Calculated properties

Calculations on a Cl atom (in CH3AlCl; bonded to Al, and to Ti of the surface) of the adsorbed product of the step AlMe2Cl → AlMeCl* + Me* on bare TiN(100) (coverage 0.86 per nm²) with r2SCAN ΔSCF on r2SCAN+rVV10 geometries (remark: its lab check passed, but had no case like this; the program warned about the relaxation's electronic state; the product may have lower forms) yield a Cl 2p3/2 BE (vs. E_F, one-point calibration to experiment) of 199.64 eV.